Relaxed structures from a DFT study of SiH2Cl adsorbed on Si-terminated NbSi2(10-12) precovered with 13.7 Si per nm²

They can include metastable forms and reference structures, such as a clean host or a free molecule. Learned potentials proposed many of the starting structures, and made any amorphous part.

A slab (ClH2Nb27Si82), relaxed in rev-vdW-DF2 with the first 45 atoms held:
112
Lattice="14.3393 0 0 -4.658 10.7008 0 0 0 27.5" pbc="T T F"
Si 10.837 1.617 6
Si 6.56 2.243 6.037
Si -0.275 5.184 6
Si 9.787 5.81 6.037
Si 2.952 8.751 6
Si -1.325 9.377 6.037
Si 13.782 0.504 6.487
Si 2.67 4.071 6.487
Si 5.897 7.638 6.487
Nb 8.364 0.541 6.881
Si 4.105 1.081 6.863
Nb 11.592 4.108 6.881
Si 7.332 4.648 6.863
Nb 0.479 7.674 6.881
Si 10.559 8.215 6.863
Nb 0.284 2.986 7.313
Nb 3.511 6.553 7.313
Nb 6.738 10.12 7.313
Nb 1.702 0.082 7.744
Nb 4.929 3.648 7.744
Nb 8.156 7.215 7.744
Si 9.119 3.031 7.763
Si -1.993 6.598 7.763
Si 1.234 10.165 7.763
Si 12.238 1.901 8.138
Si 1.126 5.468 8.138
Si 4.353 9.035 8.138
Si 6.803 2.023 8.588
Si 2.526 2.649 8.626
Si 10.03 5.59 8.588
Si 5.753 6.216 8.626
Si -1.082 9.157 8.588
Si 8.981 9.783 8.626
Si 9.748 0.911 9.076
Si -1.364 4.478 9.076
Si 1.863 8.045 9.076
Nb 4.331 0.947 9.47
Si 0.071 1.487 9.451
Nb 7.558 4.514 9.47
Si 3.298 5.054 9.451
Nb 10.785 8.081 9.47
Si 6.525 8.621 9.451
Nb 10.589 3.393 9.901
Nb -0.523 6.96 9.901
Nb 2.704 10.526 9.901
Nb 11.998 0.48 10.342
Si 5.08 3.427 10.309
Nb 0.886 4.067 10.346
Si 8.326 7.014 10.329
Nb 4.113 7.63 10.306
Si -2.806 10.548 10.324
Si 8.212 2.292 10.675
Si 11.464 5.839 10.71
Si 0.318 9.42 10.714
Si 5.934 5.97 11.133
Si 2.78 2.435 11.173
Si 12.853 3.047 11.155
Si 1.728 6.65 11.173
Si 9.234 9.553 11.181
Si 4.941 10.184 11.165
Si 9.013 4.89 11.596
Si 5.722 1.34 11.669
Si -2.131 8.41 11.667
Nb 0.313 1.321 12.113
Si 10.387 1.92 12.09
Nb 3.528 4.949 12.059
Si -0.744 5.493 12.121
Nb 6.742 8.478 12.135
Si 2.542 9.04 12.161
Nb 3.334 0.24 12.437
Nb 6.58 3.795 12.402
Nb 9.762 7.345 12.525
Nb 7.977 0.928 12.878
Si 1.213 3.764 12.882
Nb 11.202 4.428 12.937
Si 4.235 7.474 12.892
Si 12.073 0.177 12.989
Nb 0.088 8.024 12.958
Si 7.463 6.143 13.066
Si 4.275 2.695 13.258
Si -3.572 9.69 13.358
Si 8.846 3.341 13.55
Si 1.055 10.394 13.545
Si 12.785 2.481 13.551
Si 1.702 6.015 13.7
Si -2.228 6.779 13.745
Si 5.122 10.025 13.796
Si 1.642 1.883 14.426
Si 8.422 8.72 14.373
Si 4.267 5.635 14.514
Si 5.987 7.612 14.615
Si 13.973 0.366 14.755
Si -1.51 9.777 14.75
Si 6.771 4.849 14.962
Si 8.953 6.244 15.054
Si 3.922 1.334 15.229
Si 0.782 4.107 15.267
Si 8.843 1.803 15.377
Si 12.604 3.971 15.394
Si 1.299 7.781 15.362
Si 6.681 0.832 15.452
Si 10.055 4.134 15.536
Si 10.831 0.564 15.736
Si -1.099 7.66 15.667
Si 2.384 5.735 16.15
Si 5.138 9.175 16.199
Si 2.731 9.435 16.304
Si 12.84 1.703 16.419
Si 2.24 9.423 18.599
H 0.807 9.756 18.859
H 2.591 8.155 19.302
Cl 8.057 0.245 19.434

A slab (ClH2Nb27Si82), relaxed in rev-vdW-DF2 with the first 45 atoms held:
112
Lattice="14.3393 0 0 -4.658 10.7008 0 0 0 27.5" pbc="T T F"
Si 10.837 1.617 6
Si 6.56 2.243 6.037
Si -0.275 5.184 6
Si 9.787 5.81 6.037
Si 2.952 8.751 6
Si -1.325 9.377 6.037
Si 13.782 0.504 6.487
Si 2.67 4.071 6.487
Si 5.897 7.638 6.487
Nb 8.364 0.541 6.881
Si 4.105 1.081 6.863
Nb 11.592 4.108 6.881
Si 7.332 4.648 6.863
Nb 0.479 7.674 6.881
Si 10.559 8.215 6.863
Nb 0.284 2.986 7.313
Nb 3.511 6.553 7.313
Nb 6.738 10.12 7.313
Nb 1.702 0.082 7.744
Nb 4.929 3.648 7.744
Nb 8.156 7.215 7.744
Si 9.119 3.031 7.763
Si -1.993 6.598 7.763
Si 1.234 10.165 7.763
Si 12.238 1.901 8.138
Si 1.126 5.468 8.138
Si 4.353 9.035 8.138
Si 6.803 2.023 8.588
Si 2.526 2.649 8.626
Si 10.03 5.59 8.588
Si 5.753 6.216 8.626
Si -1.082 9.157 8.588
Si 8.981 9.783 8.626
Si 9.748 0.911 9.076
Si -1.364 4.478 9.076
Si 1.863 8.045 9.076
Nb 4.331 0.947 9.47
Si 0.071 1.487 9.451
Nb 7.558 4.514 9.47
Si 3.298 5.054 9.451
Nb 10.785 8.081 9.47
Si 6.525 8.621 9.451
Nb 10.589 3.393 9.901
Nb -0.523 6.96 9.901
Nb 2.704 10.526 9.901
Nb 12.004 0.48 10.316
Si 5.081 3.427 10.308
Nb 0.889 4.068 10.344
Si 8.324 7.015 10.331
Nb 4.114 7.635 10.324
Si -2.806 10.549 10.316
Si 8.215 2.271 10.702
Si 11.464 5.839 10.705
Si 0.314 9.425 10.7
Si 12.856 3.051 11.106
Si 5.941 5.978 11.146
Si 2.793 2.441 11.173
Si 1.728 6.643 11.163
Si 9.242 9.543 11.172
Si 4.933 10.17 11.196
Si 9.003 4.889 11.608
Si -2.135 8.407 11.648
Si 5.752 1.336 11.674
Nb 0.321 1.324 12.122
Si 10.429 1.879 12.138
Nb 3.537 4.96 12.067
Si -0.745 5.505 12.118
Si 2.49 9.044 12.11
Nb 6.743 8.499 12.178
Nb 3.332 0.234 12.42
Nb 6.582 3.787 12.401
Nb 9.768 7.339 12.51
Si 12.246 0.223 12.885
Si 1.246 3.768 12.874
Nb 11.2 4.441 12.948
Si 4.219 7.491 12.923
Nb 0.08 8.032 12.917
Nb 8.003 0.848 12.965
Si 7.461 6.152 13.098
Si 4.28 2.691 13.257
Si -3.534 9.657 13.348
Si 12.827 2.58 13.469
Si 8.846 3.295 13.533
Si 0.999 10.433 13.566
Si 1.694 6.022 13.669
Si -2.223 6.805 13.751
Si 5.437 10.283 13.89
Si 8.475 8.653 14.39
Si 1.529 1.938 14.479
Si 4.344 5.621 14.534
Si 5.97 7.719 14.627
Si 13.979 0.284 14.741
Si -1.527 9.766 14.747
Si 6.735 4.748 14.93
Si 3.763 1.353 15.211
Si 8.731 6.261 15.205
Si 1.442 7.862 15.204
Si 3.276 9.479 15.213
Si 0.767 4.188 15.259
Si 12.579 4.021 15.372
Si 6.666 0.734 15.547
Si 8.745 1.911 15.499
Si 9.991 4.194 15.507
Si -0.993 7.672 15.638
Si 10.581 0.508 16.044
Si 2.439 5.814 16.136
Si 12.635 1.696 16.157
Si 5.17 8.983 16.561
Si -0.454 1.54 18.146
H 0.739 2.439 18.124
Cl -4.417 10.277 18.255
H 13.077 1.808 19.371

A slab (ClH2Nb27Si82), relaxed in rev-vdW-DF2 with the first 45 atoms held:
112
Lattice="14.3393 0 0 -4.658 10.7008 0 0 0 27.5" pbc="T T F"
Si 10.837 1.617 6
Si 6.56 2.243 6.037
Si -0.275 5.184 6
Si 9.787 5.81 6.037
Si 2.952 8.751 6
Si -1.325 9.377 6.037
Si 13.782 0.504 6.487
Si 2.67 4.071 6.487
Si 5.897 7.638 6.487
Nb 8.364 0.541 6.881
Si 4.105 1.081 6.863
Nb 11.592 4.108 6.881
Si 7.332 4.648 6.863
Nb 0.479 7.674 6.881
Si 10.559 8.215 6.863
Nb 0.284 2.986 7.313
Nb 3.511 6.553 7.313
Nb 6.738 10.12 7.313
Nb 1.702 0.082 7.744
Nb 4.929 3.648 7.744
Nb 8.156 7.215 7.744
Si 9.119 3.031 7.763
Si -1.993 6.598 7.763
Si 1.234 10.165 7.763
Si 12.238 1.901 8.138
Si 1.126 5.468 8.138
Si 4.353 9.035 8.138
Si 6.803 2.023 8.588
Si 2.526 2.649 8.626
Si 10.03 5.59 8.588
Si 5.753 6.216 8.626
Si -1.082 9.157 8.588
Si 8.981 9.783 8.626
Si 9.748 0.911 9.076
Si -1.364 4.478 9.076
Si 1.863 8.045 9.076
Nb 4.331 0.947 9.47
Si 0.071 1.487 9.451
Nb 7.558 4.514 9.47
Si 3.298 5.054 9.451
Nb 10.785 8.081 9.47
Si 6.525 8.621 9.451
Nb 10.589 3.393 9.901
Nb -0.523 6.96 9.901
Nb 2.704 10.526 9.901
Nb 11.998 0.48 10.342
Si 5.08 3.427 10.309
Nb 0.886 4.066 10.344
Si 8.325 7.014 10.329
Nb 4.113 7.63 10.306
Si -2.806 10.547 10.324
Si 8.212 2.293 10.676
Si 11.464 5.839 10.711
Si 0.319 9.421 10.714
Si 5.934 5.97 11.133
Si 2.78 2.435 11.173
Si 12.853 3.047 11.155
Si 1.729 6.65 11.173
Si 9.234 9.553 11.18
Si 4.941 10.184 11.165
Si 9.013 4.889 11.595
Si 5.722 1.34 11.67
Si -2.13 8.41 11.667
Nb 0.313 1.321 12.112
Si 10.386 1.92 12.091
Nb 3.527 4.949 12.057
Si -0.744 5.494 12.122
Nb 6.742 8.478 12.136
Si 2.542 9.041 12.164
Nb 3.334 0.24 12.435
Nb 6.579 3.795 12.404
Nb 9.763 7.345 12.525
Nb 7.977 0.929 12.88
Si 1.212 3.765 12.877
Nb 11.202 4.429 12.938
Si 4.239 7.476 12.894
Si 12.074 0.176 12.989
Nb 0.089 8.024 12.959
Si 7.464 6.143 13.064
Si 4.273 2.694 13.258
Si -3.571 9.69 13.358
Si 12.783 2.48 13.55
Si 1.053 10.394 13.547
Si 8.845 3.343 13.553
Si 1.699 6.014 13.701
Si -2.226 6.779 13.747
Si 5.123 10.026 13.798
Si 1.638 1.887 14.425
Si 8.421 8.719 14.373
Si 4.256 5.638 14.512
Si 5.995 7.603 14.62
Si -1.51 9.776 14.748
Si 13.972 0.364 14.753
Si 6.772 4.863 14.967
Si 8.975 6.241 15.039
Si 3.912 1.335 15.229
Si 0.779 4.109 15.264
Si 8.849 1.793 15.371
Si 12.606 3.969 15.393
Si 1.302 7.779 15.366
Si 6.68 0.832 15.455
Si 10.06 4.13 15.539
Si 10.839 0.559 15.737
Si -1.098 7.66 15.669
Si 2.38 5.733 16.152
Si 5.137 9.171 16.195
Si 2.733 9.436 16.313
Si 12.846 1.702 16.421
Si 2.179 9.43 18.595
H 0.708 9.609 18.784
H 2.904 10.523 19.312
Cl 2.711 7.632 19.502

A slab (ClH2Nb27Si82), relaxed in rev-vdW-DF2 with the first 45 atoms held:
112
Lattice="14.3393 0 0 -4.658 10.7008 0 0 0 27.5" pbc="T T F"
Si 10.837 1.617 6
Si 6.56 2.243 6.037
Si -0.275 5.184 6
Si 9.787 5.81 6.037
Si 2.952 8.751 6
Si -1.325 9.377 6.037
Si 13.782 0.504 6.487
Si 2.67 4.071 6.487
Si 5.897 7.638 6.487
Nb 8.364 0.541 6.881
Si 4.105 1.081 6.863
Nb 11.592 4.108 6.881
Si 7.332 4.648 6.863
Nb 0.479 7.674 6.881
Si 10.559 8.215 6.863
Nb 0.284 2.986 7.313
Nb 3.511 6.553 7.313
Nb 6.738 10.12 7.313
Nb 1.702 0.082 7.744
Nb 4.929 3.648 7.744
Nb 8.156 7.215 7.744
Si 9.119 3.031 7.763
Si -1.993 6.598 7.763
Si 1.234 10.165 7.763
Si 12.238 1.901 8.138
Si 1.126 5.468 8.138
Si 4.353 9.035 8.138
Si 6.803 2.023 8.588
Si 2.526 2.649 8.626
Si 10.03 5.59 8.588
Si 5.753 6.216 8.626
Si -1.082 9.157 8.588
Si 8.981 9.783 8.626
Si 9.748 0.911 9.076
Si -1.364 4.478 9.076
Si 1.863 8.045 9.076
Nb 4.331 0.947 9.47
Si 0.071 1.487 9.451
Nb 7.558 4.514 9.47
Si 3.298 5.054 9.451
Nb 10.785 8.081 9.47
Si 6.525 8.621 9.451
Nb 10.589 3.393 9.901
Nb -0.523 6.96 9.901
Nb 2.704 10.526 9.901
Nb 12.004 0.479 10.315
Si 5.081 3.427 10.308
Nb 0.889 4.068 10.344
Si 8.324 7.015 10.331
Nb 4.114 7.635 10.324
Si -2.805 10.549 10.316
Si 8.215 2.271 10.702
Si 11.464 5.839 10.706
Si 0.314 9.425 10.7
Si 12.856 3.05 11.105
Si 5.941 5.978 11.146
Si 2.794 2.441 11.173
Si 1.728 6.643 11.163
Si 9.242 9.543 11.171
Si 4.933 10.17 11.196
Si 9.004 4.888 11.608
Si -2.135 8.407 11.648
Si 5.752 1.336 11.674
Nb 0.321 1.324 12.122
Si 10.429 1.879 12.138
Nb 3.537 4.96 12.067
Si -0.745 5.504 12.118
Si 2.49 9.045 12.111
Nb 6.743 8.5 12.179
Nb 3.332 0.234 12.42
Nb 6.582 3.786 12.401
Nb 9.768 7.339 12.51
Si 12.247 0.224 12.884
Si 1.246 3.768 12.874
Nb 11.201 4.441 12.949
Si 4.219 7.491 12.922
Nb 0.08 8.032 12.917
Nb 8.004 0.848 12.965
Si 7.46 6.152 13.098
Si 4.281 2.691 13.257
Si -3.535 9.657 13.347
Si 12.829 2.581 13.469
Si 8.846 3.296 13.534
Si 0.998 10.434 13.566
Si 1.693 6.022 13.668
Si -2.223 6.805 13.752
Si 5.44 10.288 13.89
Si 8.476 8.653 14.391
Si 1.529 1.937 14.48
Si 4.343 5.621 14.534
Si 5.968 7.72 14.628
Si 13.978 0.284 14.741
Si -1.528 9.766 14.747
Si 6.734 4.747 14.93
Si 3.764 1.353 15.211
Si 8.729 6.261 15.205
Si 1.444 7.861 15.203
Si 3.277 9.479 15.213
Si 0.767 4.187 15.26
Si 12.58 4.019 15.373
Si 6.666 0.734 15.547
Si 8.746 1.91 15.499
Si 9.99 4.195 15.508
Si -0.991 7.674 15.638
Si 10.581 0.506 16.047
Si 2.439 5.813 16.136
Si 12.636 1.694 16.16
Si 5.168 8.981 16.564
Si -0.445 1.544 18.145
H 0.731 2.466 18.127
Cl -4.363 10.297 18.245
H 13.084 1.786 19.374

A slab (ClH2Nb27Si82), relaxed in rev-vdW-DF2 with the first 45 atoms held:
112
Lattice="14.3393 0 0 -4.658 10.7008 0 0 0 27.5" pbc="T T F"
Si 10.837 1.617 6
Si 6.56 2.243 6.037
Si -0.275 5.184 6
Si 9.787 5.81 6.037
Si 2.952 8.751 6
Si -1.325 9.377 6.037
Si 13.782 0.504 6.487
Si 2.67 4.071 6.487
Si 5.897 7.638 6.487
Nb 8.364 0.541 6.881
Si 4.105 1.081 6.863
Nb 11.592 4.108 6.881
Si 7.332 4.648 6.863
Nb 0.479 7.674 6.881
Si 10.559 8.215 6.863
Nb 0.284 2.986 7.313
Nb 3.511 6.553 7.313
Nb 6.738 10.12 7.313
Nb 1.702 0.082 7.744
Nb 4.929 3.648 7.744
Nb 8.156 7.215 7.744
Si 9.119 3.031 7.763
Si -1.993 6.598 7.763
Si 1.234 10.165 7.763
Si 12.238 1.901 8.138
Si 1.126 5.468 8.138
Si 4.353 9.035 8.138
Si 6.803 2.023 8.588
Si 2.526 2.649 8.626
Si 10.03 5.59 8.588
Si 5.753 6.216 8.626
Si -1.082 9.157 8.588
Si 8.981 9.783 8.626
Si 9.748 0.911 9.076
Si -1.364 4.478 9.076
Si 1.863 8.045 9.076
Nb 4.331 0.947 9.47
Si 0.071 1.487 9.451
Nb 7.558 4.514 9.47
Si 3.298 5.054 9.451
Nb 10.785 8.081 9.47
Si 6.525 8.621 9.451
Nb 10.589 3.393 9.901
Nb -0.523 6.96 9.901
Nb 2.704 10.526 9.901
Nb 11.996 0.478 10.333
Si 5.09 3.432 10.314
Nb 0.888 4.067 10.345
Si 8.336 7.012 10.33
Nb 4.111 7.63 10.317
Si -2.804 10.553 10.318
Si 8.207 2.28 10.701
Si 11.46 5.84 10.709
Si 0.311 9.426 10.702
Si 5.945 5.975 11.141
Si 2.793 2.446 11.173
Si 12.853 3.055 11.158
Si 1.725 6.637 11.164
Si 9.256 9.556 11.174
Si 4.926 10.174 11.178
Si 9.008 4.889 11.617
Si 5.754 1.348 11.671
Si -2.143 8.41 11.665
Nb 0.328 1.342 12.105
Si 10.397 1.897 12.085
Nb 3.537 4.953 12.062
Si -0.752 5.5 12.12
Nb 6.73 8.483 12.117
Si 2.49 9.027 12.107
Nb 3.337 0.243 12.42
Nb 6.588 3.806 12.428
Nb 9.76 7.348 12.545
Si 12.199 0.171 12.926
Si 1.212 3.795 12.881
Nb 11.212 4.41 12.928
Si 4.234 7.478 12.917
Nb 0.081 8.034 12.923
Nb 7.995 0.857 12.955
Si 7.46 6.181 13.087
Si 4.288 2.688 13.257
Si -3.577 9.706 13.36
Si 8.862 3.282 13.531
Si 12.79 2.476 13.56
Si 1.008 10.432 13.559
Si 1.723 6.035 13.682
Si -2.224 6.786 13.759
Si 5.293 10.066 13.808
Si 8.402 8.787 14.304
Si 1.611 1.974 14.444
Si 4.333 5.624 14.521
Si 6.059 7.637 14.619
Si -1.528 9.763 14.731
Si 14.03 0.416 14.755
Si 6.833 4.87 15.003
Si 9.064 6.175 15.074
Si 3.815 1.342 15.211
Si 1.432 7.87 15.217
Si 0.782 4.205 15.284
Si 3.222 9.525 15.272
Si -1.735 3.994 15.374
Si 6.681 0.811 15.545
Si 8.836 1.849 15.458
Si 10.085 4.055 15.505
Si -1.007 7.674 15.643
Si 10.834 0.589 15.746
Si 2.449 5.83 16.145
Si 12.847 1.731 16.398
Si 5.301 9.135 16.353
H 10.152 8.641 16.789
Si 9.271 7.455 17.036
H 7.959 7.883 17.607
Cl 10.225 6.303 18.501
